DFT results

* TcZnO3 [R3c, #161], temperature: 300: DFT (r2SCAN) share of the heat-carrying phonons' scattering that is by four-phonon collisions at 300 K by the Boltzmann equation in r2SCAN 32.7 %, free path beyond which half of the heat is carried at 300 K by the Boltzmann equation in r2SCAN 6.9 nm
* NbTaSiTe4 [P2_1/c, #14], temperature: 300: r2SCAN+rVV10 share of the heat-carrying phonons' scattering that is by four-phonon collisions at 300 K by the Boltzmann equation in r2SCAN 2.0 %, free path beyond which half of the heat is carried at 300 K by the Boltzmann equation in r2SCAN 85.8 nm
* KTl3Mn2Sn2Te8 [P222], temperature: 300: r2SCAN+rVV10 share of the heat-carrying phonons' scattering that is by four-phonon collisions at 300 K by the Boltzmann equation in r2SCAN 29.1 %, free path beyond which half of the heat is carried at 300 K by the Boltzmann equation in r2SCAN 7.2 nm
* InTaRu2 [Fm-3m, #225], temperature: 300, grain: 20: r2SCAN+rVV10 share of the heat-carrying phonons' scattering that is by four-phonon collisions at 300 K by the Boltzmann equation in r2SCAN 6.0 %, free path beyond which half of the heat is carried at 300 K by the Boltzmann equation in r2SCAN 47.0 nm
* Mn3Rb2Te4 [Ibam, #72], temperature: 300: r2SCAN+rVV10 share of the heat-carrying phonons' scattering that is by four-phonon collisions at 300 K by the Boltzmann equation in r2SCAN 15.0 %, free path beyond which half of the heat is carried at 300 K by the Boltzmann equation in r2SCAN 14.5 nm
* Ga12ZnK4P10 [I-43m, #217], temperature: 300: DFT (r2SCAN) share of the heat-carrying phonons' scattering that is by four-phonon collisions at 300 K by the Boltzmann equation in r2SCAN 6.7 %, free path beyond which half of the heat is carried at 300 K by the Boltzmann equation in r2SCAN 91.2 nm
* Co2ZnS3 [I-4m2, #119], temperature: 300: r2SCAN+rVV10 share of the heat-carrying phonons' scattering that is by four-phonon collisions at 300 K by the Boltzmann equation in r2SCAN 18.7 %, free path beyond which half of the heat is carried at 300 K by the Boltzmann equation in r2SCAN 374.4 nm
* KAl8SnBi2Sb7 [R3m], temperature: 300: DFT (r2SCAN) share of the heat-carrying phonons' scattering that is by four-phonon collisions at 300 K by the Boltzmann equation in r2SCAN 19.7 %, free path beyond which half of the heat is carried at 300 K by the Boltzmann equation in r2SCAN 53.2 nm
* MgRbH3 [P6_3/mmc, #194], temperature: 300: DFT (r2SCAN) share of the heat-carrying phonons' scattering that is by four-phonon collisions at 300 K by the Boltzmann equation in r2SCAN 17.0 %, free path beyond which half of the heat is carried at 300 K by the Boltzmann equation in r2SCAN 17.7 nm
* NiAs-type VTe [P63/mmc], temperature: 300: DFT (r2SCAN) share of the heat-carrying phonons' scattering that is by four-phonon collisions at 300 K by the Boltzmann equation in r2SCAN 8.3 %, free path beyond which half of the heat is carried at 300 K by the Boltzmann equation in r2SCAN 33.2 nm, rise in the lattice thermal conductivity in r2SCAN at 300 K with one isotope of each element 5.4 %
* Bi2CdCa2 [Pm, #6], temperature: 300: r2SCAN+rVV10 share of the heat-carrying phonons' scattering that is by four-phonon collisions at 300 K by the Boltzmann equation in r2SCAN 11.7 %, free path beyond which half of the heat is carried at 300 K by the Boltzmann equation in r2SCAN 20.1 nm
* Ga12NiO19 [R-3, #148], temperature: 300: DFT (r2SCAN) share of the heat-carrying phonons' scattering that is by four-phonon collisions at 300 K by the Boltzmann equation in r2SCAN 15.2 %, free path beyond which half of the heat is carried at 300 K by the Boltzmann equation in r2SCAN 67.1 nm
* Fe4ThSb12 [Im-3, #204], temperature: 300: DFT (r2SCAN) share of the heat-carrying phonons' scattering that is by four-phonon collisions at 300 K by the Boltzmann equation in r2SCAN 8.3 %